DFT results

formula & space group & method & result \\
\hline
Sb$_5$O$_7$I & #190 & r2SCAN+rVV10 & ⟨V$_{Bader}$⟩(Sb) 20.8 Å^3; ⟨V$_{Bader}$⟩(O) 14.5 Å^3; ⟨V$_{Bader}$⟩(I) 45.5 Å^3 \\
C$_{16}$H$_{15}$FN$_2$Pd & #15 & r2SCAN+rVV10 & ⟨V$_{Bader}$⟩(N) 12.9 Å^3; ⟨V$_{Bader}$⟩(H) 6.2 Å^3; ⟨V$_{Bader}$⟩(Pd) 18.4 Å^3; ⟨V$_{Bader}$⟩(C) 11.3 Å^3; ⟨V$_{Bader}$⟩(F) 15.8 Å^3 \\
Cr2NiRh & Pmmn & DFT-r2SCAN & ⟨V$_{Bader}$⟩(Cr) 10.6 Å^3; ⟨V$_{Bader}$⟩(Ni) 12.6 Å^3; ⟨V$_{Bader}$⟩(Rh) 16.9 Å^3 \\
TaV$_2$Co$_5$ & #139 & DFT-r2SCAN & ⟨V$_{Bader}$⟩(Ta) 13.5 Å^3; ⟨V$_{Bader}$⟩(V) 9.9 Å^3; ⟨V$_{Bader}$⟩(Co) 13.0 Å^3 \\